formula, system, theory, remark, mass-weighted displacement ΔQ between the charge states (+1/-1) [amu^½ Å]
interstitial H near the strained-Si0.5Ge0.5/Si(001) interface (pseudomorphic), "d = 4.1 Å into Si from interface 1, 2-fold Si coordination for q = +1, 1-fold for q = -1", HSE06, one site in one model; this method missed its lab check; includes rebonding, 4.9